First-principles data

- Al₂GaP₃ [#156], silicon-for-phosphorus substitution (next to 1 Al and 3 Ga), 16.7% Si: PBEsol theoretical electronic gap between occupied and empty levels 0.000 eV
- Mg₇Ge₇C₂N₁₂ [#2], close pair: HSE06 theoretical electronic gap between occupied and empty levels 1.828 eV
- Zn₃Cd₂S₃Te₂ [#160], indium-for-cadmium substitution (next to 1 S and 3 Te), 25% In: PBE+D3(BJ) theoretical electronic gap between occupied and empty levels 0.000 eV
- YInGa2N4 [I-4], Pb substituting for Y, 1 in 4: HSE06 theoretical electronic gap between occupied and empty levels 0.000 eV
- MoWS₂Se₂ [#187], neutral molybdenum vacancy, under -1.5% of biaxial strain in the (0001) plane (on the ordered crystal's own axes), 24-atom cell: PBE+D3(BJ) theoretical electronic gap between occupied and empty levels 0.000 eV
- Cd₃ZnO₄ [#215], indium-for-zinc substitution, 1 in 4: r²SCAN+D4 theoretical electronic gap between occupied and empty levels 0.000 eV
- In₃P₂As [#156], germanium-for-phosphorus substitution (site 1 of 2), 25% Ge: PBE theoretical electronic gap between occupied and empty levels 0.000 eV
- PbSnSe2 [P1], neutral Sn vacancy (site 1 of 3), 24-atom cell: PBE theoretical electronic gap between occupied and empty levels 0.000 eV